rVV10 run on spessartine garnet Mn3Al2Si3O12 finished: m_spin(Mn) = 4.24 μ_B
vdW-DF2 run on Sm2Mn3Sb4S12 in No. 12 (remark: 4f moments left out) finished: m_spin(Mn) = 4.18 μ_B
HSEsol run on MnGeO3 in Pbca finished: m_spin(Mn) = 4.18 μ_B; vs expt.: ordered moment = 4.37 μB (orthorhombic, for Mn, 1.1 K, Mn I site)
rev-vdW-DF2 run on hausmannite (Mn3O4) finished: m_spin(Mn) = 3.69 μ_B; vs expt.: ordered moment = 3.78 μB (hausmannite, for Mn, 29 K, tetrahedral A site)